When C10H8N12O2Zn2 [C2/c] is calculated with r2SCAN+rVV10, the ΔE(VB1–VB2) is 0.16 eV.